compound & symmetry & method & formation energy referenced to the I-43d phases of Ge3N4 and Si3N4 [meV/atom] \\
\hline
tetragonal Si5GeN8 & I-4 & DFT-PBEsol & 3.618 \\